Calculated properties

When the reaction Ga(CF3COO)2* + F* → Ga vacancy + GaF(CF3COO)2(g) at a top Ga atom (originally bonded to 5 F) on GaF3(01-12) slab at its fivefold-coordinated site (2.01 nm² cell) is calculated with rev-vdW-DF2//r2SCAN+rVV10 (remark: not checked against measurements; a state may be metastable), the etch product desorption energy is 4.29 eV. When the reaction Ir(hfac)(CO)2(g) + 5/4 N2H4(g) → Ir(s) + CF3CHO(g) + 2 HCN(g) + 3 CO(g) + 1/4 N2(g) + 3 HF(g) (hfac: hexafluoroacetylacetonate) is calculated with RPBE//rev-vdW-DF2 (remark: this method missed its lab check, putting depositions too far uphill), the electronic contribution to the reaction energy is 2.18 eV, the ΔG_rxn (200 °C, each gas at 1 bar) is -3.72 eV, the ΔG_rxn (300 °C, each gas at 1 bar) is -4.82 eV and the ΔG_rxn (400 °C, each gas at 1 bar) is -5.91 eV. When the gas-phase ligand exchange Ni(CH2CHCH2)Cp + SiH2I2 → NiCpI + SiH2ICH2CHCH2 is calculated with r2SCAN-D4//ωB97X-D3(BJ) (remark: not checked against measurements), the enthalpic barrier at 298 K from infinitely separated reactants along the triplet reaction path is 106.9 kJ mol⁻¹. We ran HISS + transition-state theory with r2SCAN prefactors on an O vacancy with one H inside, in amorphous SnZnO (cation ratio Sn:Zn = 2:1) (mean over sites) (remark: a learned potential made the glass; not checked against measurements) and found that its common logarithm of the jump frequency in s⁻¹ for the lowest-barrier H migration step among metal cations, charge state +1, at 100 °C is -14.8, its common logarithm of the jump frequency in s⁻¹ for the lowest-barrier H migration step among metal cations, charge state +1, at 250 °C is -6.9 and its common logarithm of the jump frequency in s⁻¹ for the lowest-barrier H migration step among metal cations, charge state +1, at 400 °C is -2.6. We ran r2SCAN ΔSCF on r2SCAN+rVV10 geometries on a surface Ta atom (bonded to H and 5 N; 0.6 Å below the adsorbate-free surface's top heavy atom; one of 3 alike) beside intact adsorbed Si2H6 on distorted form of the adsorbate-free c-TaN(100) surface (coverage 0.65 per nm²) (remark: its lab check passed, but had no case like this; the thin slab distorts; the surface is metastable, as it has a lower form; the slab is probably too thin, so it may be 0.4 eV off; at best metastable, as a reacted form is lower) and found that its ΔBE(Ta 4f7/2) vs. the substrate peak is -0.24 eV, its initial-state term of ΔE_B(Ta 4f7/2) relative to the substrate line is -0.35 eV and its relaxation contribution to the Ta 4f7/2 chemical shift with respect to the substrate peak is 0.11 eV. We ran r2SCAN on HSE06 geometries on Cd at the Si position (Cd_Si) in alpha-quartz silica (charge -1, spin 1/2, about C1 symmetry, nucleus: Cd with 4 O at 2.03 to 2.40 Å, part of the defect, 2.4 Å from the atom with the most spin) (remark: the isotropic part lacks core polarization) and found that its ¹¹¹Cd isotropic hyperfine coupling constant is 49.0 MHz and its b(¹¹¹Cd) [A∥ = a + 2b] is 3.11 MHz. When an N atom (in a molecule with no bond to the surface; bonded to 2 C and Si) of intact adsorbed SiMe3(NMe2) on Ru(0001), with a full layer of H in fcc hollows (coverage 0.99 per nm²) is calculated with PBEsol ΔSCF on r2SCAN+rVV10 geometries (remark: not checked against measurements; the hole is probably overscreened in this small cell), the core-level N 1s binding-energy shift (relative to N bonded to 2 C and Si in gaseous SiMe3(NMe2), after adding the adsorbate-free surface's work function) is -0.87 eV. We ran r2SCAN ΔSCF on r2SCAN+rVV10 geometries on a C atom (bonded to 3 H and N; one of 6 alike) of intact adsorbed HfCp(NMe2)3 on bare hexagonal La2O3(0001) (coverage 0.83 per nm²) (remark: not checked against measurements; a little less sure, as it converged slowly) and found that its C 1s BE shift with respect to C attached to 3 H and one N in the free CpHf(NMe2)3 molecule is -0.60 eV and its C 1s binding energy shift due to final-state effects (reference: C attached to 3 H and one N in an isolated CpHf(NMe2)3 molecule) is -1.04 eV. We ran TASK on r2SCAN geometries on wz-CdSe (P6_3mc) with 2.78% Cl substitution on the Se sublattice, 4.9×10²⁰ cm⁻³ (periodic array of neutral dopants, at the undoped r2SCAN+rVV10 lattice, no spin-orbit coupling) (remark: the same calculation in HSE06 missed its lab check) and found that its calculated dopant-induced band-gap change ΔE_g between host-derived band edges is -0.048 eV. We ran r2SCAN on Al on N's site in wurtzite AlN (space group P63mc) (net spin 1 μB at charge +3 and 0 μB at charge +2, in a metastable form at charge +2) (remark: one charge is never the lowest (negative U); such values missed their lab check) and found that its Franck–Condon energy E_FC in final charge state +3, from the ground-state geometry of initial charge state +2 is 0.82 eV, its Huang–Rhys factor in charge state +3, starting from the geometry of charge state +2 is 17, its effective mode energy in charge state +3, one-dimensional +3/+2 configuration coordinate is 41 meV, its Franck–Condon energy E_FC in final charge state +2, from the ground-state geometry of initial charge state +3 is 0.84 eV, its Huang–Rhys factor in charge state +2, starting from the geometry of charge state +3 is 17 and its effective mode energy in charge state +2, one-dimensional +3/+2 configuration coordinate is 43 meV. We ran ωB97M-V/SMD//B3LYP-D4 with 12 explicit outer waters and a learned potential's vibrations on the aqueous conversion of [Cu(C6H15NO3)(H2O)]²⁺ (trigonal bipyramidal, doublet, ligand bound by 3 alcohol OH and 1 amine N, protonated at coordinated alcohol O ×3) to [Cu(C6H15NO3)(H2O)2]²⁺ (octahedral, doublet, ligand bound by 3 alcohol OH and 1 amine N, protonated at coordinated alcohol O ×3) (balanced by liquid water; ligand, in any protonation state: triethanolamine) (remark: not checked against measurements; unsure by about 10 kJ/mol) and found that its standard Gibbs free energy change at 25 °C is 1.0 kJ mol⁻¹. When one impact of a neutral 25 eV Ar atom on uncovered amorphous InGaZnO4 surface (incident along the normal, on a line that passes 1.57 Å from Ga 1.9 Å below the top and 1.76 Å from O 2.2 Å below the top, slab at 0 K, depths below the host's highest atom, negative above it) is calculated with r2SCAN molecular dynamics (remark: one trajectory, not a mean; a learned potential made the glass), the kinetic energy of the projectile at t = 31.7 fs is 18.63 eV, the kinetic energy of the projectile at t = 38.5 fs is 18.69 eV, the kinetic energy of the projectile at t = 60.5 fs is 9.91 eV, the kinetic energy of the projectile at t = 100.4 fs is 4.30 eV, the kinetic energy of the projectile at t = 155.4 fs is 0.23 eV and the kinetic energy of the projectile at t = 255.9 fs is 0.74 eV.